## bare Ir(111), C atom (bonded to O and Co; one of 2 alike) of intact adsorbed dicobalt hexacarbonyl tert-butylacetylene, coverage 0.63 per nm²
RPBE ΔSCF on r²SCAN+rVV10 geometries results
remark: its lab check passed, but had no case like this; partly dissociated, with a bond stretched by over 18%; at best metastable, as a reacted form is lower
C 1s BE (vs. E_F, one-point calibration to experiment): 285.58 eV

## Cl–Si(100)(2×1) with one Si–Cl bond per dimer atom, C atom (in CH3; bonded to 3 H, and to Si of the surface) of reacted ZnMe2 (split into CH3ClZn (with Cl from the slab, with no bond to the surface) and CH3 (on Si)), adsorbate coverage of 0.85 per nm²
HSE06 ΔSCF on r²SCAN+rVV10 geometries results
remark: its lab check passed, but had no case like this; other products may be lower
E_B(C 1s) (adsorbate-free surface E_vac = 0, calibrated to one experimental line): 289.30 eV

## Ru(0001) surface with a 1/4 ML p(2×2) oxygen adlayer in hcp hollow sites, C atom (bonded to H and 2 C) of intact adsorbed 2,2,6,6-tetramethyl-3,5-heptanedione (enol), adsorbate coverage of 0.57 per nm²
RPBE ΔSCF on r²SCAN+rVV10 geometries results
remark: its lab check passed, but had no case like this
C 1s BE (vs. E_F, one-point calibration to experiment): 284.07 eV

## TaN(100) (cubic, clean, distorted), C atom (bonded to 3 H and C) of intact adsorbed Pt(MeCp)Me3, adsorbate coverage of 0.65 per nm²
PBEsol ΔSCF on r²SCAN+rVV10 geometries results
remark: its lab check passed, but had no case like this; the thin slab distorts; the surface is metastable, as it has a lower form; partly dissociated, with a bond stretched by over 18%; the slab is probably too thin, so it may be 0.4 eV off; the hole is probably overscreened in this small cell
C 1s BE (vs. E_F, one-point calibration to experiment): 285.67 eV

## SiO₂(101) (α-cristobalite, OSiMe3: 2.4 nm⁻², OH: 2.4 nm⁻²), C atom (in a molecule with no bond to the surface; bonded to 2 H and 2 C; one of 2 alike) of intact adsorbed 3-hexyne, adsorbate coverage of 0.61 per nm²
r²SCAN ΔSCF on r²SCAN+rVV10 geometries results
remark: its lab check passed, but had no case like this; one of several forms of this termination; at best metastable, as a reacted form is lower
E_B(C 1s) (adsorbate-free surface E_vac = 0, calibrated to one experimental line): 290.64 eV

## bare W(110), C atom (bonded to H and 2 C, and to W of the surface) of intact adsorbed ZrCp(NMe2)3, coverage 0.88 per nm²
RPBE ΔSCF on r²SCAN+rVV10 geometries results
remark: its lab check passed, but had no case like this; partly dissociated, with a bond stretched by over 18%
C 1s BE (vs. E_F, one-point calibration to experiment): 283.95 eV

## hydroxylated (-111) surface of monoclinic ZrO₂ with 4.5 bridging OH groups per nm², C atom (bonded to H and 2 C; one of 4 alike) of intact adsorbed HfCp2Cl2, adsorbate coverage of 0.75 per nm²
PBEsol ΔSCF on r²SCAN+rVV10 geometries results
remark: its lab check passed, but had no case like this; partly dissociated, with a bond stretched by over 18%; at best metastable, as a reacted form is lower; a bond of the surface opens
E_B(C 1s) (adsorbate-free surface E_vac = 0, calibrated to one experimental line): 288.30 eV

## pristine Cu(110), C atom (in C6H5CoO; bonded to H, 2 C and Co; one of 3 alike) of the adsorbed product of the step CoCp(CO)2 → Co(C5H5)(CO)* + CO*, adsorbate coverage of 0.93 per nm²
RPBE ΔSCF on r²SCAN+rVV10 geometries results
remark: its lab check passed, but had no case like this; the product may have lower forms
C 1s BE (vs. E_F, one-point calibration to experiment): 284.57 eV

## clean anatase-TiO₂(101) slab, C atom (bonded to 3 H and C) of intact adsorbed EtSH, adsorbate coverage of 0.86 per nm²
PBEsol ΔSCF on r²SCAN+rVV10 geometries results
remark: its lab check passed, but had no case like this
E_B(C 1s) (adsorbate-free surface E_vac = 0, calibrated to one experimental line): 290.36 eV

## bare (0001)-oriented β-Si₃N₄ surface, C atom (in C3H7O; bonded to 3 H and C; one of 2 alike) of reacted AlMe2(OiPr) (split into Al (on N), 2 × CH3 (on Si) and C3H7O (on Si)), adsorbate coverage of 0.67 per nm²
HSE06 ΔSCF on r²SCAN+rVV10 geometries results
remark: its lab check passed, but had no case like this; the surface is metastable, as it has a lower form; other products may be lower
E_B(C 1s) (adsorbate-free surface E_vac = 0, calibrated to one experimental line): 289.83 eV

## bare Al(111), C atom (in CH3; bonded to 3 H, and to Al of the surface) of the adsorbed product of the step OMe* → O* + CH3* (earlier: OMe is adsorbed alone), coverage 0.91 per nm²
r²SCAN ΔSCF on r²SCAN+rVV10 geometries results
remark: its lab check passed, but had no case like this; the product may have lower forms
C 1s BE (vs. E_F, one-point calibration to experiment): 283.32 eV

## clean (110) surface of NiAl, C atom (bonded to 3 H and C) of intact adsorbed EtNH2, adsorbate coverage of 1.08 per nm²
RPBE ΔSCF on r²SCAN+rVV10 geometries results
remark: its lab check passed, but had no case like this; the hole is probably overscreened in this small cell; a charge-transfer final state, so the main line may lie higher
C 1s BE (vs. E_F, one-point calibration to experiment): 286.15 eV